First-principles data

[ωB97X-D3(BJ)] gas-phase protolysis Cu(dmap)2 + N2H4 → Cu(NH2NH)(dmap) + Hdmap, Hdmap: 1-dimethylamino-2-propanol, dmap: 1-dimethylamino-2-propoxide: length of the newly formed Cu–N bond in the first product = 1.90 angstrom, Mayer bond order (MBO) of the newly formed Cu–N bond in the first product = 1.19, first product's Hirshfeld charge on copper = 0.51 e, r_H–O (new bond in product 2) = 0.97 angstrom, Mayer bond order of the second product's new hydrogen–oxygen bond = 0.96